First-principles data

ordered Hf0.5Ti0.5Pt3 (space group P63/mmc) by anisotropic Eliashberg theory in r²SCAN → superconducting transition temperature from anisotropic Eliashberg theory with the r2SCAN functional 0.0 K
MgZn2-type ScRe2 by anisotropic Eliashberg theory in r²SCAN → superconducting transition temperature from anisotropic Eliashberg theory with the r2SCAN functional 3.8 K; vs experiment: superconducting temperature 4.2 K (MgZn2 type)
PdAu3Be4 (space group R3) by anisotropic Eliashberg theory in r²SCAN → superconducting transition temperature from anisotropic Eliashberg theory with the r2SCAN functional 3.3 K
PbTb5Te5 (space group C2/m) by anisotropic Eliashberg theory in r²SCAN → superconducting transition temperature from anisotropic Eliashberg theory with the r2SCAN functional 0.0 K
NiBeSi (space group F-43m) by anisotropic Eliashberg theory in r²SCAN → superconducting transition temperature from anisotropic Eliashberg theory with the r2SCAN functional 10.5 K
Ir2Si (space group Fm-3m) by anisotropic Eliashberg theory in r²SCAN → superconducting transition temperature from anisotropic Eliashberg theory with the r2SCAN functional 1.8 K
rock-salt DyS by anisotropic Eliashberg theory in r²SCAN → superconducting transition temperature from anisotropic Eliashberg theory with the r2SCAN functional 3.8 K
InSnBi2 (space group P-4m2) by anisotropic Eliashberg theory in r²SCAN → superconducting transition temperature from anisotropic Eliashberg theory with the r2SCAN functional 0.1 K